Simulation summary

Q: What does revPBE give for spinel FeCr2O4?
A: The a-axis length is 8.453 Å.
Experiment gives it a = 8.361 Å (spinel).